Ca3Ag3SbPAs in P-6 by AM05 (remark: doubtful: it includes the strain energy of another functional's geometry) => excess enthalpy over a mechanical mixture of P31m Ca3Ag3P2As and P31m Ca3Ag3Sb2As 11.94 meV/atom